Simulation summary

Q: What does rev-vdW-DF2 with HSE06 band edges give for the Ga_C defect in 3C-SiC (space group F-43m) (using elemental reference phases for the atomic chemical potentials) (remark: not converged with the cell's size; not checked against measurements)?
A: The E_form (E_F at midgap) is 6.26 eV and the preferred defect charge q with the electron chemical potential at mid-gap is 1 e.

Q: What does HSE give for the Ba_Hf defect in monoclinic HfO2 (space group P2_1/c) (using elemental reference phases for the atomic chemical potentials) (remark: a hybrid suits this metal reservoir poorly; not checked against measurements)?
A: The E_form (E_F at midgap) is 6.80 eV, the preferred defect charge q with the electron chemical potential at mid-gap is -2 e, the formation energy at the VBM for charge state 0 is 9.77 eV, the formation energy at the VBM for charge state -1 is 10.99 eV and the formation energy at the VBM for charge state -2 is 12.49 eV.

Q: What does rev-vdW-DF2 with HSE06 band edges give for As on O's site in ZrSiO4 (space group I41/amd) (with the pure elements as reservoirs) (remark: not checked against measurements)?
A: The E_form (E_F at midgap) is 9.44 eV and the preferred defect charge q with the electron chemical potential at mid-gap is 1 e.

Task: estimate the rev-vdW-DF2 with HSE06 band edges result for Nb on Bi's site in Aurivillius-phase SrBi2Ta2O9 (space group Cmc21) (with the pure elements as reservoirs) (remark: not checked against measurements).
Answer: E_form (E_F at midgap) -4.15 eV and preferred defect charge q with the electron chemical potential at mid-gap 2 e

Q: What does HSE give for the H_O defect in anatase (TiO2) (using elemental reference phases for the atomic chemical potentials) (remark: not checked against measurements)?
A: The E_form (E_F at midgap) is 2.33 eV, the preferred defect charge q with the electron chemical potential at mid-gap is 1 e and the formation energy at the VBM for charge state +1 is 0.48 eV.

Task: estimate the HSE result for the F_S defect in rhombohedral MoS2 (at the 3a Wyckoff position, CN = 3 (Mo), d_avg = 2.40 Å, Δμ_i = 0 for all exchanged species, referenced to the pure elements) (remark: not checked against measurements).
Answer: E_form (E_F at midgap) -0.37 eV, preferred defect charge q with the electron chemical potential at mid-gap 0.00 e, formation energy at the VBM for charge state +1 -0.87 eV, formation energy at the VBM for charge state 0 -0.37 eV and formation energy at the VBM for charge state -1 0.88 eV

Q: What does r2SCAN with HSE06 band edges give for the N_O defect in cubic Y2O3 (space group Ia-3) (using elemental reference phases for the atomic chemical potentials) (remark: not checked against measurements)?
A: The E_form (E_F at midgap) is 5.33 eV and the preferred defect charge q with the electron chemical potential at mid-gap is -1 e.

Task: estimate the r2SCAN with HSE06 band edges result for S on N's site in Ta3N5 (space group Cmcm) (on the 8f site with 3 Ta neighbours at a mean 2.01 Å, with the pure elements as reservoirs) (remark: not converged with the cell's size; not checked against measurements).
Answer: E_form (E_F at midgap) 0.70 eV and preferred defect charge q with the electron chemical potential at mid-gap 1 e